{"formula": "interstitial hydrogen near the 4H-SiC(11̄00)/SiO₂ interface", "case": "0.1 Å into the 4H-SiC from interface 1, bonded to 1 O at charge +1, bonded to 1 O at charge -1", "xc": "r2SCAN", "remark": "one site in one model; its depth differs with its charge; the same calculation in HSE06 missed its lab check", "position of the +1/0 charge transition level relative to the valence-band maximum of 4H-SiC [eV]": 1.49}
{"formula": "an O vacancy near the interface of Al2O3 on 4H-SiC(0001)", "case": "5.3 Å into the amorphous Al2O3 from interface 2, the C face, (000-1), of 4H-SiC against Al2O3, at a site bonded to 3 Al", "xc": "HSE06", "remark": "one site in one model; not converged with the cell's size; a lower structure may be missing; this method missed its lab check", "position of the +2/0 charge transition level relative to the valence-band maximum of 4H-SiC [eV]": 2.20, "+2/0 charge-transition level with respect to the 4H-SiC CBM, positive below it [eV]": 0.94, "Et − Ev (+2/0), a-Al₂O₃ [eV]": 4.16, "trap depth below the conduction band of amorphous Al₂O₃, +2/0 transition [eV]": 1.28}